DFT results

Crystal; Space group; Case; Method; Result
low quartz (silica); -; N_O defect; r²SCAN; "nearest-neighbour distance dNN of N (neighbour: Si), charge +1 1.78 angstrom; N displacement from the ideal lattice site, charge state +1 0.16 angstrom"
zinc-blende Ge0.5Si0.5; F-43m, #216; N_i defect; r²SCAN; "nearest-neighbour distance dNN of N (neighbour: Si), charge +1 1.74 angstrom; nearest-neighbour distance dNN of N (neighbour: Si), charge 0 1.72 angstrom; nearest-neighbour distance dNN of N (neighbour: Si), charge -1 1.70 angstrom"